{"compound": "Mo", "space_group": "Im-3m, no. 229", "system": "step running along [01-1] that results from misorientation towards (111) on the (211) surface, stepped (433) face without reconstruction, monolayer steps, 6.3 Å terrace width, 13-coordinate Mo atom counting bonds up to 3.25 Å", "method": "DFT (PBEsol)", "displacement Δz from the ideal bulk site along the outward normal of the vicinal surface [Å]": 0.09, "average change from bulk in the lengths of bonds to neighboring atoms [%]": -0.8, "occupied d-band center relative to the Fermi level [eV]": -2.62}
{"compound": "amorphous oxide with a metal composition of In:Ga:Zn = 5:1:3", "system": "O atom (neighbours In at 2.05 Å (which has 5 O), In at 2.10 Å (6 O), In at 2.12 Å (6 O)), pristine structure from quench run 3, 1 eV line broadening, absolute energy scale set by the measured peak of ZnO", "method": "r2SCAN with a full core hole", "remark": "such values missed their lab check; a learned potential made the glass", "oxygen K-edge XAS onset (0.25 Mb cross-section threshold) [eV]": 531.29, "O K-edge XAS intensity-weighted average energy (IWAE, 528–548 eV) [eV]": 538.35, "position of the 1st of 3 absorption peaks at the O K edge [eV]": 533.2, "energy of the 2nd of 3 peaks in the O K-edge XANES [eV]": 536.5, "photon energy at the 3rd of 3 O K-edge absorption maxima [eV]": 539.1}
{"compound": "single Nb atom on free-standing graphene with a six-atom vacancy (one ring removed) whose 6 edge atoms are each terminated by one F", "system": "relaxed adsorption geometry", "method": "r2SCAN+rVV10", "remark": "this method missed its lab check", "atom–sheet distance, measured from the sheet's mid-plane [Å]": 1.89}
{"compound": "the reaction SiN(CH3)2* → N(CH3)2* + Si* on Si-terminated TiSi(210) (axes b < c < a)", "method": "r2SCAN+rVV10//rev-vdW-DF2", "remark": "the same calculation in rev-vdW-DF2 missed its lab check", "activation barrier relative to the adsorbed reactant [eV]": 0.96}
{"compound": "aqueous cleavage of the Ge-N bond of Ge(OH)3-NHGeH3 (a cluster model of germanium oxynitride) by OH⁻", "system": "3 added explicit waters, c(etchant) = 1 mol/L, along the associative path", "method": "ωB97M-V/SMD//B3LYP-D4", "remark": "this method missed its lab check", "electronic energy ΔE of the third reaction intermediate (adduct) measured from the separated reactants [kJ mol⁻¹]": -79.4, "Eel(TS4, Ge–N cleavage) − Eel(separated reactants) [kJ mol⁻¹]": -68.9, "relative electronic energy of the product complex (separated reactants set to zero) [kJ mol⁻¹]": -90.6}
{"compound": "t-ZrO₂", "system": "N_O defect, atoms exchanged with reservoirs of the pure elements", "method": "rev-vdW-DF2 with HSE06 band edges", "remark": "not checked against measurements", "energy of defect formation with the Fermi level at the gap centre [eV]": 4.36, "equilibrium charge state for a mid-gap Fermi level [e]": -1}
{"compound": "alpha-GaN", "system": "Na_Ga defect, charge -2, atom: N with 3 Ga at 1.86 to 1.87 Å and 1 Na at 2.20 Å, 2.2 Å from the defect", "method": "HSE06 ΔSCF on r2SCAN geometries", "remark": "such values missed their lab check", "N 1s XPS chemical shift relative to the defect-free host [eV]": -1.97}
{"compound": "clean (100)-oriented TiN surface", "system": "reaction MoOCl4 → MoOCl3* + Cl* at a full inhibitor layer of pyridine (bound by pyridine → C5H4N* + ½ H2; 4.5 per nm²), 1.78 nm² supercell", "method": "optB88-vdW//r2SCAN+rVV10", "remark": "not checked against measurements; a product has no bond to the surface, and might desorb; its electronic state is in doubt", "reaction energy to the adsorbed products, relative to the separated reactants [eV]": -2.35}